Simulation summary

At the HSE06+D3(BJ) level, V_W near the a-HfO$_{2}$/1L-WSe$_{2}$ interface (interface 2, 3.2 Å into the single-layer WSe$_{2}$, bonded to 6 Se) (remark: one site in one model; the carrier is trapped on other atoms nearby; not converged with the cell's size; a broken-symmetry spin state; this method missed its lab check) shows a vertical -2 → -3 transition level above the valence band maximum of monolayer WSe$_{2}$ of 1.40 eV, a Franck-Condon relaxation energy in charge state -3 after the vertical transition from -2 of 0.31 eV, a vertical -3 → -2 transition level above the valence band maximum of monolayer WSe$_{2}$ of 0.90 eV, a Franck-Condon relaxation energy in charge state -2 after the vertical transition from -3 of 0.19 eV and a configuration-coordinate difference ΔQ between the -2 and -3 charge states of 3.6 amu^½ Å.